Crystal & Space group & Theory & Incompressibility [GPa] \\
\hline
AgPdCuSn intermetallic & I$\bar{4}$m2, no. 119 & PBEsol & 137 \\
GeSi$_{5}$Ti$_{2}$V & C2, no. 5 & PBEsol & 159 \\
CaRh3SiGe & P-6m2 & PET-OMAD-S (machine-learned potential) & 151 \\
Rb$_6$Te$_2$SeS & #143 & PBEsol & 15 \\